Computed values

Calculations on BeZnSi2As4 in #82 with r2SCAN yield an energy of formation of -0.28 eV/atom. With PBEsol, we obtain for NaTi3Ru3AlTe in I-4m2 an energy of formation of -0.70 eV/atom. Experiment gives Bi2O3 (monoclinic, P21/c) a formation enthalpy of -574 kJ/mol (298 K). Calculations on Bi2O3 (bismuth sesquioxide) in #18 with r²SCANh yield an energy of formation of -1.21 eV/atom. Calculations on NaV2O4 in Pnma with r2SCAN yield an energy of formation of -2.57 eV/atom. Calculations on Rh4Ga3Sn in #123 with r2SCAN yield an energy of formation of -0.61 eV/atom. Calculations on MnPt4Ga2 in #72 with r2SCAN yield an energy of formation of -0.56 eV/atom. Calculations on ZnGa2SnN4 in #7 with r2SCAN yield an energy of formation of -0.37 eV/atom. Calculations on CsTlGa2S4 in C2/c with r2SCAN yield an energy of formation of -1.02 eV/atom. Calculations on Zr8O2N in P-3m1 with r2SCAN yield an energy of formation of -1.39 eV/atom. Calculations on LiCuO2 in #12 with HSEsol yield an energy of formation of -1.12 eV/atom. With HSEsol, we obtain for anti-Ruddlesden–Popper Ba4As2O an energy of formation of -1.69 eV/atom. In the lab, PtSn (P63/mmc) shows a formation enthalpy of -117 kJ/mol (NiAs type, 298 K). With r2SCAN, we obtain for NiAs-type PtSn in P63/mmc an energy of formation of -0.61 eV/atom. With r2SCAN, we obtain for Cs2Ba4Ag2Au21 in #12 an energy of formation of -0.41 eV/atom. With r2SCAN, we obtain for Hf6C2N5 in #166 an energy of formation of -1.47 eV/atom. Calculations on CaAl2P2 in #194 with r²SCAN+rVV10 yield an energy of formation of -0.89 eV/atom. With r²SCAN+rVV10, we obtain for In3SbS6 in #11 an energy of formation of -0.63 eV/atom. With r2SCAN, we obtain for Rh3Zn2P in #213 an energy of formation of -0.51 eV/atom. With r2SCAN, we obtain for TmYBi2 in #164 an energy of formation of -1.03 eV/atom. Calculations on CdGa39N40 in I-4 with r2SCAN yield an energy of formation of -0.60 eV/atom. Calculations on Mn3Rh4PdAgIn3 in #129 with r2SCAN yield an energy of formation of -0.46 eV/atom. With PBEsol, we obtain for Ho2ScHfRe6Os2 in P3m1 an energy of formation of -0.29 eV/atom. Calculations on Hf2InB3 in P-3m1 with r2SCAN yield an energy of formation of -0.83 eV/atom. With r2SCAN, we obtain for LiPrO2 in #14 an energy of formation of -2.97 eV/atom. With r2SCAN, we obtain for Tl2InTi15O12Te6 in #123 an energy of formation of -2.03 eV/atom.